Simulation summary

Q: What does r²SCAN+rVV10 give for Zn$_{3}$TeSe$_{2}$ [I$\bar{4}$m2]?
A: The theoretical bandgap is 1.58 eV.

Q: What does DFT (r2SCAN) give for SrRu$_{2}$Si (strontium ruthenium silicide) [Cmcm]?
A: The theoretical bandgap is 0.00 eV.

Q: What does hybrid DFT (HSE06) give for Na$_{2}$ZnH$_{2}$O [Cmc2$_{1}$]?
A: The theoretical bandgap is 4.33 eV.

Q: What does DFT (r2SCAN) give for magnesium orthosilicate [R$\bar{3}$]?
A: The theoretical bandgap is 4.94 eV.
Measurements on Mg2SiO4 (forsterite, Pnma) find a band gap of 7.8 eV.

Q: What does DFT (r2SCAN) give for dmitryivanovite (monocalcium aluminate)?
A: The theoretical bandgap is 5.25 eV.

Q: What does hybrid DFT (HSE06) give for K10MgSc8GeS20 [P2]?
A: The theoretical bandgap is 1.75 eV.

Task: estimate the r²SCAN+rVV10 result for Er(OH)Se [P2$_{1}$3] (remark: 4f levels left out).
Answer: theoretical bandgap 3.85 eV

Q: What does r²SCAN+rVV10 give for ZnSnWSe$_{5}$ (zinc tin tungsten selenide) [P1]?
A: The theoretical bandgap is 0.00 eV.

Task: estimate the hybrid DFT (HSE06) result for ScMoO4F [P4/nmm].
Answer: theoretical bandgap 4.72 eV

Task: estimate the r²SCAN+rVV10 result for HgSnAs$_{2}$ (mercury tin arsenide) [R$\bar{3}$m].
Answer: theoretical bandgap 0.00 eV

Task: estimate the hybrid DFT (HSE06) result for Bi3O2SeSCl [P4/nmm].
Answer: theoretical bandgap 1.14 eV

Task: estimate the r²SCAN+rVV10 result for BiAuO(SO4) [P-1].
Answer: theoretical bandgap 2.76 eV